compound & symmetry & case & theory & calculated band gap E$_g$ [eV] & observed \\
\hline
Nb2CGe & P63/mmc & on the lattice of Nb2CSn & LDA & 0.0 & unstrained Nb2CGe (P63/mmc): band gap = 0 eV (a metal, no gap) \\
Bi$_4$O$_4$TeSe & Cmmm & - & MS2 & 0.1 & - \\
ZnHgSSe & Pmm2 & +1.5% isotropic strain within the (001) plane & SCAN & 0.4 & - \\
HfZrSi$_2$O$_8$ & I-4m2 & -1.2% [100] uniaxial strain & TASK & 6.0 & - \\
klockmannite CuSe & P63/mmc & -1% uniaxial strain along [0001] & PBE+D4 & 0.0 & - \\
NbW$_2$Mo$_3$C$_6$ & P3m1 & - & r²SCAN & 0.0 & - \\
InGaO$_3$ & R32 & - & HSEsol & 3.2 & InGaO3 (β-Ga2O3 type, C2/m): band gap = 3.3 eV (approximate) \\
Na$_2$OsO$_4$ & P-62m & - & GLLB-SC & 1.0 & - \\